Calculated properties

- m-zirconium dioxide, F$_{i}$–Nb$_{Zr}$ pair, charge +1, spin 1/2, about C1 symmetry, nucleus: Zr with 7 O at 2.07 to 2.29 Å and 1 F at 2.25 Å, 2.22 Å from the atom with the most spin: hybrid DFT (HSE06) (remark: a lower, rearranged state exists; the isotropic part lacks core polarization) ⁹¹Zr anisotropic hyperfine coupling constant b (A∥ = a + 2b) -1.46 MHz